Simulation summary

We ran GGA-PBEsol on the (101̄0) face of MnNbP₂ in P3̄m1 (11.3 Å film) and found that its work function is 4.94 eV.